Simulation summary

crystal  system  functional  remark  (+2/+1) charge transition level above the VBM of amorphous InGa₃Zn₂O₈ [eV]  (+2/0) charge transition level above the VBM of amorphous InGa₃Zn₂O₈ [eV]
oxygen vacancy (V_O) close to the interface between amorphous HfO₂ and amorphous InGa₃Zn₂O₈  interface 2, depth 0.9 Å into a-HfO₂, CN(Hf) = 2, CN(Zn) = 1  HISS  one site in one model; one charge is only metastable; not converged with the cell's size; a lower structure may be missing; the same calculation in HSE06 missed its lab check  4.48  4.04